Within LAK on r2SCAN geometries, an O atom (bonded to 3 In at 2.01 to 2.59 Å) in amorphous InGaZnO4 of low density (5.53 g/cm³) (defect-free, quenched sample 4) (remark: such values missed their lab check; a learned potential made the glass) is found to have a ¹⁷O C_Q of 4.28 MHz.